Calculated properties

monoclinic GeMg3N4Sr in Cm, no. 8 by HSE → calculated min. direct gap 2.45 eV
KLaO2 in P63/mmc by r²SCAN → magnetic moment 0.00 Bohr magnetons per atom